DFT results

[DFT (r2SCAN)] Bi₂O₂Se (I4/mmm): density = 9.42 g/cm³, energy above competing phases = -49 meV/atom, cohesive energy = 3.58 eV/atom
[Boltzmann equation in r²SCAN+rVV10] AgCuGeTe₄Zn (I-4) (remark: without scattering by electrons): ratio of the best direction's lattice thermal conductivity to the worst's at 300 K by the Boltzmann equation in r2SCAN = 1.20, lattice thermal conductivity in its worst direction at 300 K by the Boltzmann equation in r2SCAN = 2.82 W/(m K), mean lattice thermal conductivity at 300 K by the Boltzmann equation in r2SCAN = 3.21 W/(m K)
[r²SCAN+DMFT at 600 K with a fixed double counting, paramagnetic, with an assumed rate for phonons] Mn₂FeAl₃ intermetallic (P4/mmm): resistivity at 600 K by DMFT = 125 μΩ cm, Seebeck coefficient at 600 K by DMFT = 1.7 μV/K
[Boltzmann equation in PET-MAD, on a structure that the potential relaxed and DFT didn't] lanthanum gallium oxide (La₄Ga₆O₁₅) (Ima2), temperature: 300: share of the lattice thermal conductivity that is tunnelling between modes at 300 K by the Boltzmann equation in a learned potential = 52.31 %, share of the heat-carrying phonons' scattering that is by four-phonon collisions at 300 K by the Boltzmann equation in a learned potential = 17.7 %, free path beyond which half of the heat is carried at 300 K by the Boltzmann equation in a learned potential = 7.7 nm, lattice thermal conductivity along a at 300 K by the Boltzmann equation in a learned potential = 1.15 W/(m K), lattice thermal conductivity along b at 300 K by the Boltzmann equation in a learned potential = 1.42 W/(m K), lattice thermal conductivity along c at 300 K by the Boltzmann equation in a learned potential = 0.99 W/(m K)
[DFT (r2SCAN)] marokite (CaMn₂O₄), (100)-oriented surface: ionization energy = 3.05 eV
[AMSET (on r²SCAN's bands)] N₂O₆Sr (Pa-3): mobility of electrons in the photodiode = 0.1 cm²/(V s), mobility of holes in the photodiode = 0.2 cm²/(V s)
[DFT (r2SCAN)] Pt₄BeZn₃ intermetallic (P4/mmm): net magnetic moment = 0.00 μB/atom
[r²SCAN+D4] pilsenite (Bi4Te3) (R-3m), (10-14) surface: surface energy = 0.46 J/m2
[DFT-PBEsol] zinc-blende HgSe, wavelength: 633, thickness: 10: reflectance at 633 nm = 39 %, plasmonic quality −ε1/ε2 at 633 nm = 0.00, lightness L* = 67, redness a* = 0.00, yellowness b* = 8, chroma C* = 8
[DFT (r2SCAN)] Ag₂CdSiTe₄ (I-42m), (103)-oriented surface: surface energy = 0.32 J/m2
[an independent-particle absorption spectrum (r²SCAN, shifted to HSE06's gap)] Br₄KOTa (C2): calculated height of the onset of absorption above the band gap = 0.17 eV, birefringence at 589 nm = 0.185, refractive index at 589 nm = 2.10
[hybrid DFT (HSE06)] indium tungsten oxide (In₂WO₆) (P4₂/mnm): formation energy = -1.82 eV/atom